Calculated properties

With r²SCAN, we obtain for VFeP [Pnma, no. 62] a crystal density of 6.77 g/cm^3, a signed distance to the hull of all other phases (positive above) of -77 meV atom⁻¹, an E_coh of 4.95 eV per atom and a DOS(EF) of 0.24 per eV per atom.
Calculations on ZrNi₂P₂ [I4/mmm, no. 139] with PBEsol yield a current spin polarization (I_maj − I_min)/(I_maj + I_min) of 0.0 %.